First-principles data

formula & symmetry & case & functional & site-projected magnetic moment at the solute, μ_solute [Bohr magnetons] & total magnetization change on defect formation [Bohr magnetons] \\
\hline
alpha-Ti & #194 & Ni-vacancy complex (Ni(Ti)–Vac(Ti)), lowest-energy state along the hop path & DFT-PBEsol & 0.0 & 0.0 \\
Ni & - & Nb-vacancy complex (Nb(Ni)–Vac(Ni)), lowest-energy state along the hop path & DFT-PBEsol & -0.2 & -5.0 \\
ferrite (Fe) & - & substitutional Cd (Cd(Fe)) & RPBE & 0.0 & -1.1 \\
Nb & - & substitutional vanadium paired with a lattice vacancy, lowest-energy state along the hop path & RPBE & 0.0 & 0.0 \\